Simulation summary

ordered InP₀.₅As₀.₅ [No. 156] by DFT (r2SCAN) -> K_0 64 GPa
ordered BaI₀.₂₅Cl₁.₇₅ [No. 6] by DFT (LDA) -> K_0 41 GPa
GeZr₂O₆ [No. 5] by MACE-MPA-0 (machine-learned potential) -> K_0 18 GPa
Zn₂HgS₂Se [No. 156] by DFT-PBEsol -> K_0 65 GPa
NbTaC [P3m1] by SevenNet-l3i5 (machine-learned potential) -> K_0 235 GPa
zinc-blende InSb [F-43m] by DFT-PBEsol -> K_0 41 GPa [experimental value: bulk modulus 45.6 GPa (zincblende, ultrasonic)]
Al4P3As [Cm] by DFT-PBEsol -> K_0 83 GPa
Cs₂PbSnCl₆ [No. 123] by PET-OMat-S (machine-learned potential) -> K_0 22 GPa
NbW₂CN₂ [No. 156] by PET-OMat-S (machine-learned potential) -> K_0 253 GPa
Pt₃Ni₃Al₂ [No. 47] by PET-OMat-S (machine-learned potential) -> K_0 199 GPa
zirconium germanate [No. 125] by rigid-ion Morse (force field) -> K_0 262 GPa [experimental value: ZrGeO4 (I41/a): bulk modulus 238 GPa]
rock-salt gallium nitride [No. 225] by DFT (LDA) -> K_0 244 GPa [experimental value: bulk modulus 208 GPa (NaCl type, bulk material, high-pressure phase, high-pressure X-ray diffraction)]